Calculated properties

| compound | symmetry | system | functional | electronic density of states near the Fermi level (within about 0.2 eV) [states/eV per atom] |
|---|---|---|---|---|
| hexagonal La$_2$NiSi$_3$ (11-20) surface | P-6m2, No. 187 | 6.0 Å thick film | LDA | 0.944 |
| WC-type niobium nitride (11-20) surface | P-6m2, No. 187 | 5.9 Å thick film | GGA-PBE | 0.609 |